Calculated properties

indium zinc oxide (amorphous, 1 In per 1 Zn), Zn atom (bonded to 4 O at 1.92 to 2.04 Å), defect-free, quenched sample 7; DFT-r2SCAN (remark: such values missed their lab check; a learned potential made the glass); electric quadrupole interaction constant C_Q(⁶⁷Zn): 18.5 MHz; asymmetry parameter of the nuclear quadrupole interaction: 0.62
indium zinc oxide (amorphous, 1 In per 2 Zn), Zn atom (bonded to 4 O; 3.26 Å from the defect) at interstitial H (charge -1; as H on metal; nearest metals Zn at 1.8 Å, In at 2.0 Å, Zn at 2.8 Å, Zn at 3.0 Å and In at 3.0 Å); HSE06 on r2SCAN geometries (remark: such values missed their lab check; a learned potential made the glass; usually not the lowest form at this charge); electric quadrupole interaction constant C_Q(⁶⁷Zn): 23.5 MHz
amorphous InGaZnO_x (In/Ga/Zn molar ratio 2/1/3), Zn atom (bonded to 5 O; 3.80 Å from the defect) at an O vacancy holding one H (charge -1; as H on metal; the missing O was bonded to 2 In and 2 Zn; nearest metals Zn at 1.5 Å, In at 1.7 Å, Zn at 2.1 Å, In at 2.5 Å and In at 3.5 Å); LAK on r2SCAN geometries (remark: such values missed their lab check; a learned potential made the glass; it may ionize in a larger cell; metals trap two of the electrons, and in HSE06 such forms are almost never as stable as charge +1); electric quadrupole interaction constant C_Q(⁶⁷Zn): -21.2 MHz
amorphous Ga-Zn oxide (Ga:Zn = 1:5), Zn atom (bonded to 3 O; to 4 O without the defect; 2.43 Å from the defect) at an O vacancy holding two H (charge +2; as one H on metal and a hydroxyl; the missing O was bonded to 4 Zn; nearest metals Zn at 1.9 Å, Zn at 2.0 Å, Zn at 2.4 Å, Zn at 2.7 Å and Zn at 3.5 Å); LAK on r2SCAN geometries (remark: such values missed their lab check; a learned potential made the glass); electric quadrupole interaction constant C_Q(⁶⁷Zn): 46.4 MHz
amorphous InGaZnO_x (In/Ga/Zn molar ratio 1/1/2), Zn atom (bonded to 5 O; 2.92 Å from the defect) at interstitial H (charge +1; as a hydroxyl; nearest metals Zn at 2.4 Å, In at 2.6 Å, In at 2.7 Å, Zn at 2.9 Å and Zn at 3.0 Å); LAK on r2SCAN geometries (remark: such values missed their lab check; a learned potential made the glass; the sign means little, as η is near 1); electric quadrupole interaction constant C_Q(⁶⁷Zn): -17.8 MHz
indium zinc oxide (amorphous, 1 In per 5 Zn), Zn atom (bonded to 4 O; 3.90 Å from the defect) at interstitial H (charge -1; as a hydroxyl; nearest metals Zn at 2.4 Å, Zn at 2.4 Å, Zn at 2.7 Å, Zn at 2.7 Å and Zn at 3.0 Å); DFT-r2SCAN (remark: such values missed their lab check; a learned potential made the glass; it may ionize in a larger cell; metals trap two of the electrons, and in HSE06 such forms are almost never as stable as charge +1; includes a lasting rearrangement of the glass); electric quadrupole interaction constant C_Q(⁶⁷Zn): 19.5 MHz; asymmetry parameter of the nuclear quadrupole interaction: 0.32
amorphous InGaZnO_x (In/Ga/Zn molar ratio 5/1/6), Zn atom (bonded to 4 O; 2.97 Å from the defect) at interstitial H (charge +1; as a hydroxyl; nearest metals In at 2.5 Å, In at 2.6 Å, In at 2.7 Å, Ga at 2.7 Å and Zn at 3.0 Å); DFT-r2SCAN (remark: such values missed their lab check; a learned potential made the glass); electric quadrupole interaction constant C_Q(⁶⁷Zn): 18.7 MHz; asymmetry parameter of the nuclear quadrupole interaction: 0.31
indium zinc oxide (amorphous, 2 In per 1 Zn), Zn atom (bonded to 4 O at 1.91 to 1.98 Å), defect-free, quenched sample 4; DFT-r2SCAN (remark: such values missed their lab check; a learned potential made the glass); electric quadrupole interaction constant C_Q(⁶⁷Zn): -12.2 MHz; asymmetry parameter of the nuclear quadrupole interaction: 0.20
gallium zinc oxide (amorphous, 1 Ga per 2 Zn), Zn atom (bonded to 3 O; 3.52 Å from the defect) at interstitial H (charge -1; as a hydroxyl; nearest metals Zn at 2.3 Å, Zn at 2.4 Å, Zn at 2.4 Å, Zn at 2.7 Å and Ga at 2.9 Å); LAK on r2SCAN geometries (remark: such values missed their lab check; a learned potential made the glass; it may ionize in a larger cell; metals trap two of the electrons, and in HSE06 such forms are almost never as stable as charge +1; includes a lasting rearrangement of the glass); electric quadrupole interaction constant C_Q(⁶⁷Zn): 53.7 MHz
gallium zinc oxide (amorphous, 2 Ga per 1 Zn), Zn atom (bonded to 4 O at 1.94 to 2.07 Å), defect-free, quenched sample 4; HSE06 on r2SCAN geometries (remark: such values missed their lab check; a learned potential made the glass); electric quadrupole interaction constant C_Q(⁶⁷Zn): 25.6 MHz
gallium zinc oxide (amorphous, 5 Ga per 1 Zn), Zn atom (bonded to 5 O; to 4 O without the defect; 3.56 Å from the defect) at an O vacancy holding one H (charge +1; as H on metal; the missing O was bonded to 3 Ga; nearest metals Ga at 1.6 Å, Ga at 1.9 Å, Ga at 2.3 Å, Ga at 3.2 Å and Ga at 3.6 Å); HSE06 on r2SCAN geometries (remark: such values missed their lab check; a learned potential made the glass; includes a lasting rearrangement of the glass); electric quadrupole interaction constant C_Q(⁶⁷Zn): 10.5 MHz
amorphous InGaZnO_x (In/Ga/Zn molar ratio 2/1/2), Zn atom (bonded to 4 O; 3.48 Å from the defect) at interstitial H (charge -1; as H on metal; nearest metals Zn at 1.6 Å, In at 1.9 Å, Ga at 3.4 Å, Zn at 3.5 Å and Zn at 3.5 Å); LAK on r2SCAN geometries (remark: such values missed their lab check; a learned potential made the glass; usually not the lowest form at this charge); electric quadrupole interaction constant C_Q(⁶⁷Zn): 19.0 MHz